First-principles data

Compound & Symmetry & lab value & Method & Remark & E_form [eV per atom] \\
\hline
In2 N3 Y1 & C2/c & - & DFT (LDA) & doubtful: it includes the strain energy of another functional's geometry & -0.9 \\
LaLuAl2O6 & P21/c & - & DFT-PBEsol & - & -3.2 \\
CrNiAs6P2 & P-31c & - & DFT-PBE & - & -0.1 \\
sphalerite (ZnS) & - & formation enthalpy = -206 kJ/mol (zincblende, 298.15 K) & DFT-PBEsol & - & -0.8 \\